Simulation summary

HSE06 gives Hf on Si's site next to N on O's site in α-quartz SiO2 (P3221) (charge +1, spin 1, about C1 symmetry, nucleus: O with 1 Si at 1.62 Å and 1 Hf at 1.91 Å, 2.73 Å from the atom with the most spin) an oxygen-17 hyperfine interaction tensor eigenvalue closest to zero of -2.58 MHz, a ¹⁷O principal hyperfine coupling constant (middle by magnitude) of -3.02 MHz, a ¹⁷O principal hyperfine coupling constant (largest in magnitude) of -12.9 MHz and a core correction A_1c to the ¹⁷O Fermi-contact hyperfine coupling of 2.75 MHz.
HSE06 predicts that the point defect Pd_Zr in monoclinic ZrO2 (P21/c, #14) (charge -3, spin 1/2, about C1 symmetry, nucleus: O with 2 Zr at 1.95 to 2.06 Å and 1 Pd at 2.09 Å, 2.09 Å from the atom with the most spin) has an oxygen-17 hyperfine interaction tensor eigenvalue closest to zero of -39.8 MHz, a ¹⁷O principal hyperfine coupling constant (middle by magnitude) of -40.1 MHz, a ¹⁷O principal hyperfine coupling constant (largest in magnitude) of -58.0 MHz and a core correction A_1c to the ¹⁷O Fermi-contact hyperfine coupling of 3.99 MHz.
HSE06 gives Al on Hf's site next to C on O's site in HfZrO4 (Pc) (polar orthorhombic phase, Hf and Zr in alternate (001) planes, charge 0, spin 1/2, on the O site with 2 Hf and 1 Zr at a mean 2.11 Å, about C1 symmetry, nucleus: O with 2 Zr at 2.03 to 2.15 Å and 1 Hf at 2.07 Å, 2.74 Å from the atom with the most spin) an oxygen-17 hyperfine interaction tensor eigenvalue closest to zero of -6.21 MHz, a ¹⁷O principal hyperfine coupling constant (middle by magnitude) of -6.38 MHz, a ¹⁷O principal hyperfine coupling constant (largest in magnitude) of -19.6 MHz and a core correction A_1c to the ¹⁷O Fermi-contact hyperfine coupling of 3.45 MHz.
HSE06 predicts that Lu_Hf-Ta_Hf in m-HfO2 (charge +1, spin 1/2, about C1 symmetry, nucleus: O with 2 Hf at 2.14 to 2.16 Å and 1 Lu at 2.33 Å, with the most spin) has an oxygen-17 hyperfine interaction tensor eigenvalue closest to zero of 74.8 MHz, a ¹⁷O principal hyperfine coupling constant (middle by magnitude) of 75.3 MHz, a ¹⁷O principal hyperfine coupling constant (largest in magnitude) of -283 MHz and a core correction A_1c to the ¹⁷O Fermi-contact hyperfine coupling of 101 MHz.